DFT results

With LAK on r²SCAN geometries, we obtain for a Ga atom (bonded to 5 O; 3.91 Å from the defect) at an O vacancy (charge 0; the missing O was bonded to 2 In, 1 Ga and 1 Zn; nearest metals In at 2.0 Å, In at 2.1 Å, Ga at 2.4 Å, Zn at 2.4 Å and In at 3.2 Å) in a-InGaZnO4 (remark: such values missed their lab check; a learned potential made the glass) a C_Q (e²qQ/h) of ⁷¹Ga of 10.6 MHz.